DFT results

β-CuI [P-3m1] by r2SCAN+rVV10 => B/G 2.10, speed of longitudinal sound waves 2.61 km s⁻¹, transverse acoustic velocity 1.41 km s⁻¹, average sound speed v_avg 1.57 km s⁻¹, Debye temperature (Θ_D) 158 K, minimum lattice thermal conductivity κ_min 0.34 W m-1 K-1 [experimental value: CuI (zincblende, F-43m): longitudinal speed of sound 2.797 km/s (single crystal, 300 K, Hill average of single-crystal constants, ultrasonic pulse), Debye temperature 181 K]
Sc6PSe3S2 [C2/m] by r2SCAN (remark: metallic, and in good metals electrons carry most of the heat) => B/G 1.65, speed of longitudinal sound waves 6.22 km s⁻¹, transverse acoustic velocity 3.60 km s⁻¹, average sound speed v_avg 4.00 km s⁻¹, Debye temperature (Θ_D) 444 K, minimum lattice thermal conductivity κ_min 1.0 W m-1 K-1
Sn4OF6 [P212121] by r2SCAN => B/G 1.33, speed of longitudinal sound waves 2.38 km s⁻¹, transverse acoustic velocity 1.46 km s⁻¹, average sound speed v_avg 1.61 km s⁻¹, Debye temperature (Θ_D) 178 K, minimum lattice thermal conductivity κ_min 0.41 W m-1 K-1
V3MnIr4 [Cmmm] by r2SCAN (remark: metallic, and in good metals electrons carry most of the heat) => B/G 2.03, speed of longitudinal sound waves 5.35 km s⁻¹, transverse acoustic velocity 2.92 km s⁻¹, average sound speed v_avg 3.25 km s⁻¹, Debye temperature (Θ_D) 404 K, minimum lattice thermal conductivity κ_min 1.1 W m-1 K-1
monoclinic Sr₃Ge₂P₄ [P2₁/c] by r2SCAN+rVV10 => B/G 1.45, speed of longitudinal sound waves 5.18 km s⁻¹, transverse acoustic velocity 3.11 km s⁻¹, average sound speed v_avg 3.44 km s⁻¹, Debye temperature (Θ_D) 349 K, minimum lattice thermal conductivity κ_min 0.74 W m-1 K-1
monoclinic Sr₂Ni₂Sn₂N [C2/m] by r2SCAN (remark: metallic, and in good metals electrons carry most of the heat) => B/G 2.07, speed of longitudinal sound waves 3.67 km s⁻¹, transverse acoustic velocity 1.99 km s⁻¹, average sound speed v_avg 2.22 km s⁻¹, Debye temperature (Θ_D) 237 K, minimum lattice thermal conductivity κ_min 0.55 W m-1 K-1
cubic AgPt₂Se₄ [Fd-3m] by r2SCAN (remark: metallic, and in good metals electrons carry most of the heat) => B/G 5.21, speed of longitudinal sound waves 3.45 km s⁻¹, transverse acoustic velocity 1.35 km s⁻¹, average sound speed v_avg 1.53 km s⁻¹, Debye temperature (Θ_D) 162 K, minimum lattice thermal conductivity κ_min 0.43 W m-1 K-1
orthorhombic RbGaH₂ [Pnma] by r2SCAN => B/G 1.52, speed of longitudinal sound waves 3.21 km s⁻¹, transverse acoustic velocity 1.90 km s⁻¹, average sound speed v_avg 2.10 km s⁻¹, Debye temperature (Θ_D) 232 K, minimum lattice thermal conductivity κ_min 0.53 W m-1 K-1
L21 Co₂MnAl by r2SCAN (remark: metallic, and in good metals electrons carry most of the heat) => B/G 1.67, speed of longitudinal sound waves 6.97 km s⁻¹, transverse acoustic velocity 4.02 km s⁻¹, average sound speed v_avg 4.47 km s⁻¹, Debye temperature (Θ_D) 592 K, minimum lattice thermal conductivity κ_min 1.7 W m-1 K-1
orthorhombic CaInGa₃ [Pmn2₁] by r2SCAN (remark: metallic, and in good metals electrons carry most of the heat) => B/G 1.65, speed of longitudinal sound waves 4.23 km s⁻¹, transverse acoustic velocity 2.45 km s⁻¹, average sound speed v_avg 2.72 km s⁻¹, Debye temperature (Θ_D) 288 K, minimum lattice thermal conductivity κ_min 0.64 W m-1 K-1
tetragonal CuIn₃As₂Te₂ [P-4m2] by r2SCAN+rVV10 => B/G 2.26, speed of longitudinal sound waves 3.90 km s⁻¹, transverse acoustic velocity 2.06 km s⁻¹, average sound speed v_avg 2.30 km s⁻¹, Debye temperature (Θ_D) 223 K, minimum lattice thermal conductivity κ_min 0.47 W m-1 K-1
NiCr3O6 [R3] by r2SCAN+U => B/G 2.32, speed of longitudinal sound waves 8.17 km s⁻¹, transverse acoustic velocity 4.27 km s⁻¹, average sound speed v_avg 4.78 km s⁻¹, Debye temperature (Θ_D) 669 K, minimum lattice thermal conductivity κ_min 2.1 W m-1 K-1